[revPBE] Pt2RhIrO8 (Pmmm, No. 47) (remark: doubtful: it includes the strain energy of another functional's geometry): energy of mixing from RhPtO4 and IrPtO4 in the Pmmm structure = -9.461 meV/atom